Calculations on a (01-12)-oriented trigonal Mn4V3C5 surface (space group P-3m1) with r2SCAN yield a surface energy of 1.97 J/m².

Calculations on Ag2Zn2O5 (space group P1) with r2SCAN yield a net magnetic moment of 0.00 μB per atom.